Calculated properties

## Ca2SbBr [P4/mmm]
SOGGA results
ΔH_f: -1.39 eV atom⁻¹